Simulation summary

Formula & Case & Theory & Ionisation energy [eV] \\
\hline
alpha-sodium monouranate(100) surface & 5.7 Å thick layer & r2SCAN meta-GGA & 5.7 \\